{"formula": "decomposition of surface-bound CH3CHCH2 to surface-bound CH3CHCH and hydrogen adatom on Rh(211)", "xc": "rev-vdW-DF2", "length of the breaking C-H bond in the transition state [angstrom]": 1.66, "imaginary frequency of the transition state (magnitude, rigid slab) [cm^-1]": 760, "net Bader charge on the adsorbate in the activated complex [e]": -0.13, "ZPE correction to E_a,fwd [eV]": -0.13}